NaRa4CuO4(CO3)2 (#121) was studied in r2SCAN meta-GGA, where its me* equals 1.40 m_e.
VI2Br (#12) was studied in r2SCAN+U+rVV10, where its me* equals 2.90 m_e.
Within r2SCAN+rVV10, RbCdInP2 (C2/m) is found to have a me* of 0.18 m_e.
C15H14N2 (#43) was studied in r2SCAN+rVV10, where its me* equals 15.00 m_e.